Simulation summary

| formula | space group | case | functional | remark | result |
|---|---|---|---|---|---|
| a regular Al-O bond near the interface of orthorhombic Hf0.5Zr0.5O2(100) on amorphous Al2O3 | - | 1.1 Å into the amorphous Al2O3 from interface 1, total charge 0, reaction: Al-O + H2 → Al-H + H-O | HSE06 + transition-state theory with a kT/h prefactor | one path at one site in one model; not checked against measurements | log10(kf/s⁻¹) with zero-point energy correction at 125 °C 5.2; log10(kf/s⁻¹) with zero-point energy correction at 400 °C 8.6; log10 of the backward rate constant in s⁻¹, including ZPE correction, at 125 °C 7.5; log10 of the backward rate constant in s⁻¹, including ZPE correction, at 400 °C 10.0 |
| amorphous MoO3 with 4.1 OH per nm² (a model of molybdenum's native oxide) | - | reaction O-H* + MoCl5 → O-MoCl4* + HCl at a full inhibitor layer of ethanol (bound by EtOH + OH* → C2H5O* + H2O; 3.4 per nm²), less one molecule per cell,, 1.46 nm² cell | optB88-vdW//r²SCAN+rVV10 | not checked against measurements; one patch of a glass that a learned potential made; the separated products may be too high | reaction energy between isolated reactants and isolated products -0.88 eV |
| P–Sb pair (neutral atoms, isolated) | - | lowest unrestricted SCF solution located | scalar-relativistic r²SCAN | - | ⟨S²⟩(R = 0.25 Å) 0.00; ⟨S²⟩(R = 0.3 Å) 0.00; ⟨S²⟩(R = 0.35 Å) 0.00; ⟨S²⟩(R = 0.45 Å) 2.05; ⟨S²⟩(R = 0.5 Å) 2.01; ⟨S²⟩(R = 0.6 Å) 0.00 |
| ZnNi3B2 | C2/m | r2SCAN-relaxed structure, b < c < a | PBEsol + Boltzmann transport with a constant mean free path | the same calculation in r2SCAN missed its lab check | direction-averaged ordinary low-field Hall coefficient RH at 295 K (negative for electrons) 0.069 ×10⁻¹⁰ m³/C |
| HCN* → CH* + N* on the Si-terminated tetragonal MoSi2(112) surface | - | - | optB88-vdW//rev-vdW-DF2 | not checked against measurements; the surface itself rearranges | reaction energy relative to isolated adsorbed species, without coadsorbate interactions -0.93 eV |
| gas-phase dissociative ionization e⁻ + i-Si4H10 → Si(SiH3)3⁺ + H + 2 e⁻ | - | - | PBE0-D3(BJ)//ωB97X-D3(BJ) | not checked against measurements | thermodynamic threshold energy at 0 K 10.69 eV |
| splitting of Si(OSiH3)2(CH3)–OSiH3 (a cluster mimicking low-k organosilica) at the Si–O bond by H3PO4 under aqueous conditions | - | 3 extra explicit H2O, [etchant] = 1 M, associative pathway | ωB97M-V/C-PCM//B3LYP-D4 | this method missed its lab check; in ωB97M-V/SMD it lies below a neighboring minimum, so is no barrier from that side | G(TS1) − G(separated reactants) for Si–O formation at 25 °C 76.5 kJ mol⁻¹ |
| Ni_5/m-HfO2(-111) (clean surface) | - | lowest total energy among the structures sampled, no cluster-surface reaction | PBEsol | the same calculation in r2SCAN+rVV10 missed its lab check; rests on an intact structure that is metastable against reacting with the surface | −E_form per atom of the adsorbed cluster, relative to isolated adatoms (positive = stable) 1.51 eV; E_detach (one atom to an isolated adatom) 2.20 eV |
| amorphous oxide with a metal composition of In:Ga:Zn = 1:3:6 | - | Ga atom (neighbours O at 1.82, 1.88 and 1.90 Å; nearest metal Zn at 2.90 Å; 1.72 Å from the defect) with the most spin in its sphere at an O vacancy (charge +1; the missing O was bonded to 2 Ga and 1 Zn; nearest metals Ga at 1.7 Å, Ga at 1.7 Å, Zn at 2.0 Å, Zn at 3.1 Å and Zn at 3.5 Å) | HSE06 on r²SCAN geometries | not checked against measurements; a learned potential made the glass; this method's Ga and In couplings were 30 to 70% too small in two measured radicals; the isotropic part lacks core polarization; this form is never the stable one in HSE06 | A_iso(⁶⁹Ga) 2698 MHz; ⁶⁹Ga principal hyperfine coupling (smallest in magnitude) 2617 MHz; principal value of A(⁶⁹Ga) with the second-largest magnitude 2619 MHz; largest-magnitude principal value of the ⁶⁹Ga hyperfine tensor 2858 MHz |
| α-As2Te3 | - | Al dopant on an As site, Wyckoff position 4i, 6-fold coordinated by Te, average bond length 2.88 Å | DD-RSH-CAM | a further charge may be stable; this method missed its lab check | only stable charge state 0.00 e |
| otherwise H-covered Si(001)-2×1, with its top layer of Ge | - | band of the scissor of BH2 bonded to two Ge (one mode per cell) at the reacting site after the step B2H6(g) → BH3* + BH3(g) (at the two atoms of one dimer (bare Ge and bare Ge)), cell covering 2.4 square nanometres | PBEsol | the product may have lower forms | wave number (harmonic) 1006 cm^-1 |
| Zr(NEtMe)4 adsorbed on bare Ge(100), with buckled dimers (p(2×2)) | - | 0.39 intact molecules per nm² | r²SCAN+rVV10 | - | surface preparation energy (distortion to the adsorption geometry) 0.86 eV; adsorbate contribution to the deformation energy 2.37 eV; interaction term of the adsorption energy, with adsorbate and surface in their deformed geometries -6.04 eV; nonlocal correlation contribution to the adsorption energy (dispersion) -1.06 eV |
| clean (110) surface of molybdenum | - | reaction pyrrole → NC4H4* + H* (by N-H scission), cell footprint 1.12 nm² | r²SCAN+rVV10 | - | N–H separation at the saddle point for the bond that breaks 1.39 Å; lower bound on the imaginary frequency of the transition state 1432 cm^-1 |
| a-GaZnO (Ga:Zn = 1:1) | - | O atom (bonded to 1 Ga and 2 Zn at 1.81 to 1.95 Å), melt-quench model no. 1, without defects | r²SCAN with semicore states | such values missed their lab check; a learned potential made the glass; the sign means little, as η is near 1 | ¹⁷O quadrupolar coupling constant C_Q -4.62 MHz |
| zinc-blende AlAs | F-43m | Si on As's site, charge -1, no free-carrier scattering | HSE06 (partly with r²SCAN force constants) + T-matrix and Boltzmann transport | the same calculation in r2SCAN missed its lab check on dopants that give free carriers; the defect's scattering is probably a little low | defect concentration for a 10% reduction in lattice thermal conductivity at room temperature 1.5e+19 cm^-3; defect concentration for a 50% reduction in lattice thermal conductivity at room temperature 2.3e+20 cm^-3 |
| the reaction Ta(CH3C(CH2)CH3)F4* → TaF4* + CH3C(CH2)CH3* on Al-terminated Al3Ta(110) | - | - | optB88-vdW//rev-vdW-DF2 | this method puts whole depositions too far uphill | reaction energy relative to isolated adsorbed species, without coadsorbate interactions 0.08 eV |